First-principles data

## H at an interstitial site near the interface between HfO2/SiO2 and strained Si0.75Ge0.25(001) (in-plane lattice parameter of Si), 1.4 Å into the amorphous SiO2 from interface 1, the upper (001) face of Si0.75Ge0.25 against SiO2, bonded to 2 Si at charge +1, bonded to 1 Si at charge -1, Fermi level at the VBM of Si0.75Ge0.25, against H2 molecules
r²SCAN results
remark: one site in one model; its depth differs with its charge; not checked against measurements
ΔH_f (q = +1): 0.94 eV